First-principles data

mercury phosphide HgP2 (P4_32_12) / PBEsol / formation energy -0.01 eV/atom